formula, space group, system, method, remark, result
Au₃InGaSb, -, "thin (100)-oriented layer, approximately 8 Å thick, indexed in the ordered unit cell, with Pb on the outermost In sites", r2SCAN meta-GGA, -, density of states within about 0.2 eV of the Fermi energy 0.331 states/eV per atom
TaNbAu2, Cmm2, "(010) surface, 8.4 Å film", DFT (PBEsol), -, density of states within about 0.2 eV of the Fermi energy 0.732 states/eV per atom
Ta₂AlC MAX phase, "P6₃/mmc, #194", "(101̄0)-oriented surface, 13.3-Å-thick slab", HSEsol+SOC, -, density of states within about 0.2 eV of the Fermi energy 0.320 states/eV per atom
PbNbF6, Fm-3m, "(001) surface, 8.8 Å film", HSE06 hybrid DFT, "doubtful: a missing or small moment may come from starting with too little spin, or none", density of states within about 0.2 eV of the Fermi energy 0.682 states/eV per atom
Pd₃AgTe, "P2₁/m, #11", "(010)-oriented surface, 4.7-Å-thick slab", HISS, -, density of states within about 0.2 eV of the Fermi energy 0.368 states/eV per atom
BaPdSn₃, "I4mm, #107", "(100)-oriented surface, 9.8-Å-thick slab", vdW-DF-cx, doubtful, density of states within about 0.2 eV of the Fermi energy 0.452 states/eV per atom
Mg3Pt2PdGa3, P-62m, "(10-10) surface, 12.0 Å film", HSEsol, doubtful, density of states within about 0.2 eV of the Fermi energy 0.299 states/eV per atom
Sc₃SiSe₂, "Immm, #71", "(001)-oriented surface, 11.5-Å-thick slab", r2SCAN meta-GGA, -, density of states within about 0.2 eV of the Fermi energy 0.419 states/eV per atom
CaRuCuSi₂, -, "thin (100)-oriented layer, ~8 Å thick, outermost Ca replaced by Mg", r2SCAN meta-GGA, -, density of states within about 0.2 eV of the Fermi energy 0.602 states/eV per atom
CaPdAgSi₂, "I4̄m2, #119", "(100)-oriented surface, 10.5-Å-thick slab", DFT-LDA, -, density of states within about 0.2 eV of the Fermi energy 0.537 states/eV per atom
ZrTiSn, -, "(001) film, about 8 Å thick (on the ordered crystal's own axes), with Ga for the outermost Sn", WC, -, density of states within about 0.2 eV of the Fermi energy 1.141 states/eV per atom; spin polarisation of the electronic states near the Fermi level -0.64 %; max. atomic spin moment ms 0.728 Bohr magnetons
MgCu₃Zn₂, "P6₃/mmc, #194", "(101̄0)-oriented surface, 3.6-Å-thick slab", WC, doubtful, density of states within about 0.2 eV of the Fermi energy 0.305 states/eV per atom
Sc₄RhGa₃, -, "thin (110)-oriented layer, ~9 Å thick, outermost Ga replaced by In", HSE12s, -, density of states within about 0.2 eV of the Fermi energy 0.553 states/eV per atom
ScZrGe4, Amm2, -, DFT (PBEsol), -, density of states within about 0.2 eV of the Fermi energy 0.289 states/eV per atom
hcp Au, P63/mmc, "(11-20) surface, 4.3 Å film", DFT (PBEsol), doubtful, density of states within about 0.2 eV of the Fermi energy 0.376 states/eV per atom
LaYSbO2, I4mm, -, HSE12, -, density of states within about 0.2 eV of the Fermi energy 0.126 states/eV per atom
TiMoC, "R3m, #160", "(112̄0)-oriented surface, 9.1-Å-thick slab", DFT-LDA, "doubtful: the cells may differ in a second way, such as a distortion that only some of them made, so their differences needn't come from the stated change", density of states within about 0.2 eV of the Fermi energy 0.816 states/eV per atom
Mg₅La₂Y, "I4/mmm, #139", "(110)-oriented surface, 10.3-Å-thick slab", DFT (PBEsol), -, density of states within about 0.2 eV of the Fermi energy 0.801 states/eV per atom
V7Ru, I4/mmm, "(100) surface, 6.3 Å film", r2SCAN meta-GGA, -, density of states within about 0.2 eV of the Fermi energy 1.298 states/eV per atom
Pd₃CuGa₂, "P4/mmm, #123", "(101)-oriented surface, 11.7-Å-thick slab", r2SCAN meta-GGA, -, density of states within about 0.2 eV of the Fermi energy 0.343 states/eV per atom
Ti₂NbCN₂, "I4mm, #107", -, DFT (PBEsol), -, density of states within about 0.2 eV of the Fermi energy 0.312 states/eV per atom; G_VRH 199.7 GPa; polycrystalline Young's modulus (Hill) 489.6 GPa; C11 571.5 GPa; C12 228.0 GPa; C13 118.3 GPa
Zr₅NiZn₄, "P4/mmm, #123", -, HSE06 hybrid DFT, -, density of states within about 0.2 eV of the Fermi energy 0.616 states/eV per atom
Mo₂GaC, -, "thin (101̄0)-oriented layer, ~8 Å thick, outermost Ga replaced by Sn", HSE06 hybrid DFT, -, density of states within about 0.2 eV of the Fermi energy 0.416 states/eV per atom
AgCu3, -, "(110) film, about 8 Å thick ({100} on the underlying cubic axes), with Rh for the outermost Ag", SOGGA, -, density of states within about 0.2 eV of the Fermi energy 0.543 states/eV per atom